## KC$_{2}$Sb in Cmcm, #63
DFT (r2SCAN) results
volume per atom: 22.2 Å³/atom

## BaNiO3 in No. 194
DFT (r2SCAN) results
bulk modulus B$_{0}$: 129 GPa

## CaMn2P2 in P-3m1
DFT (r2SCAN) results
bulk modulus B$_{0}$: 65 GPa

## Al8F25 in P-42m
hybrid DFT (HSE06) results
computed band-gap energy: 7.17 eV